Ra2MgCaSe4 (space group P2/m)
functional: GGA-PBEsol
static relative permittivity: 18

CsRbLiInH6 (space group P3m1)
functional: GGA-PBEsol
static relative permittivity: 11